1. SrFeRhP2 (I-4m2): r2SCAN calculated electronic band gap 0.00 eV